DFT results

TaSi2 (P6222, no. 180), S trapped at a vacancy of Si, S coordination: 5 Ta + 7 Si
functional: r2SCAN meta-GGA
closest S-Ta contact: 2.55 Å
closest S-Si contact: 2.66 Å
S–vacancy distance (vacancy on the nearest ideal Si site): 0.06 Å

TaC (Fm-3m, no. 225), S trapped at a vacancy of Ta, S coordinated by 5 Ta and 6 C, host C displaced from the lattice sites
functional: r2SCAN meta-GGA
closest S-Ta contact: 2.43 Å
closest S-C contact: 2.79 Å
S–vacancy distance (vacancy on the nearest ideal C site): 0.13 Å
shortest S–V_Ta distance: 2.1 Å